Sc4NiCu3 [P4/mmm], (110) surface, 6.7 Å film by r²SCAN -> surface energy 1.44 J/m²
lanthanum tin oxide (La<sub>2</sub>SnO<sub>5</sub>) [No. 55], (010) face, 9.7 Å film by HISS (remark: doubtful: it includes the strain energy of another functional's geometry) -> surface energy 1.40 J/m²
wolframite-type gallium tantalate(001) surface, 12.4 Å film by optB86b-vdW (remark: doubtful: it includes the strain energy of another functional's geometry) -> surface energy 1.70 J/m²
scandium gold oxide (Sc<sub>3</sub>AuO<sub>6</sub>) [No. 2], (100) face, 9.6 Å film by r2SCAN+D3(BJ) -> surface energy 1.76 J/m²
CoPd2 [I4/mmm], (001) surface, 5.5 Å film by MACE-MPA-0 (machine-learned potential) -> surface energy 1.33 J/m²
Mg<sub>2</sub>Pb<sub>3</sub>S<sub>3</sub>Se<sub>2</sub>(11-20) surface [No. 166], 8.0 Å film by HSE06 -> surface energy 0.26 J/m²
Sc2CuGe2 [C2/m], (010) surface, 6.0 Å film by rev-vdW-DF2 (remark: doubtful: it includes the strain energy of another functional's geometry) -> surface energy 1.67 J/m²
tetragonal rutile vanadium dioxide(101) surface, 4.8 Å film by HSE06 (remark: doubtful: it includes the strain energy of another functional's geometry) -> surface energy 0.88 J/m²
Cu2GeS2Te [Imm2], (100) surface, 7.8 Å film by PBEsol+U (remark: doubtful: it includes the strain energy of another functional's geometry) -> surface energy 0.41 J/m²
intermetallic Ag<sub>2</sub>Al<sub>3</sub>(10-11) surface [No. 166], 7.6 Å film by GGA-PBEsol -> surface energy 1.08 J/m²
intermetallic PtPd<sub>4</sub>(110) surface [No. 87], 13.0 Å film by r²SCAN -> surface energy 1.83 J/m²
iron germanide (Fe<sub>4</sub>Ge) [No. 87], (110) face, 13.1 Å film by r²SCAN (remark: doubtful: it includes the strain energy of another functional's geometry) -> surface energy 2.74 J/m²
LuB<sub>2</sub>C(010) surface [No. 55], 13.5 Å film by SG4 (remark: doubtful: it includes the strain energy of another functional's geometry) -> surface energy 3.46 J/m²
La<sub>6</sub>CO<sub>5</sub>(010) surface [No. 12], 16.4 Å film by HISS (remark: doubtful: it includes the strain energy of another functional's geometry) -> surface energy 1.07 J/m²
ordered Mg<sub>0.75</sub>Zn<sub>0.25</sub>Au(110) surface [No. 123], 4.6 Å film by r2SCAN+SOC (remark: doubtful: it includes the strain energy of another functional's geometry) -> surface energy 0.89 J/m²
intermetallic PdAu<sub>4</sub>Ag<sub>3</sub>(100) surface [No. 139], 4.0 Å film by vdW-DF-cx (remark: doubtful: it includes the strain energy of another functional's geometry) -> surface energy 1.55 J/m²
intermetallic Ag<sub>8</sub>Cu(001) surface [No. 12], 10.7 Å film by SevenNet-0 (machine-learned potential) -> surface energy 0.86 J/m²
lanthanum rhodium phosphide (LaRhP) [No. 194], (11-20) face, 8.2 Å film by HSE06 (remark: doubtful: it includes the strain energy of another functional's geometry) -> surface energy 1.38 J/m²
intermetallic BaRhIrSn<sub>2</sub>(100) surface [No. 129], 9.2 Å film by r²SCAN -> surface energy 0.90 J/m²
intermetallic YAg<sub>2</sub>GaAl(100) surface [No. 129], 4.1 Å film by GGA-PBEsol -> surface energy 1.26 J/m²
lanthanum scandium platinum germanide (LaScPt<sub>2</sub>Ge<sub>2</sub>) [No. 164], (10-10) face, 3.8 Å film by PET-OMat-S (machine-learned potential) -> surface energy 1.47 J/m²
Cs<sub>3</sub>VO<sub>2</sub>S<sub>2</sub>(100) surface [No. 44], 9.8 Å film by GGA-PBEsol (remark: doubtful: the cells may differ in a second way, such as a distortion that only some of them made, so their differences needn't come from the stated change) -> surface energy 0.15 J/m²
MoPt3 [I4/mmm], (100) surface, 5.8 Å film by EAM (force field) -> surface energy 2.16 J/m²
intermetallic WNi<sub>3</sub>(0001) surface [No. 194], 8.4 Å film by MS-B86bl (remark: doubtful: it includes the strain energy of another functional's geometry) -> surface energy 2.40 J/m²
intermetallic AuCu<sub>2</sub>Zn(110) surface [No. 25], 6.5 Å film by HSE12s (remark: doubtful: it includes the strain energy of another functional's geometry) -> surface energy 0.97 J/m²
intermetallic CrCo<sub>5</sub>(010) surface [No. 8], 6.2 Å film by GGA-PBEsol (remark: doubtful: the cells may be in different spin or electronic states, so their differences needn't come from the stated change) -> surface energy 3.23 J/m²
yttrium platinum silicide (Y<sub>2</sub>PtSi) [No. 11], (001) face, 21.9 Å film by PET-OMAD-S (machine-learned potential) -> surface energy 1.27 J/m²
Al<sub>3</sub>AsSb<sub>2</sub>(100) surface [No. 119], 10.6 Å film by HISS (remark: doubtful: it includes the strain energy of another functional's geometry) -> surface energy 0.72 J/m²
Ta4W5 [P-3m1], (10-10) surface, 3.9 Å film by HSE06 (remark: doubtful: it includes the strain energy of another functional's geometry) -> surface energy 3.53 J/m²
intermetallic Ta<sub>4</sub>Rh<sub>5</sub>(100) surface [No. 139], 4.2 Å film by r²SCAN -> surface energy 2.89 J/m²
intermetallic MnFeAl<sub>2</sub>(100) surface [No. 119], 3.6 Å film by PBEsol+SOC -> surface energy 2.06 J/m²
CuGe2As3 [Cc], (010) surface, 5.9 Å film by r2SCAN+D3(BJ)-ATM+SOC (remark: doubtful: it includes the strain energy of another functional's geometry) -> surface energy 0.87 J/m²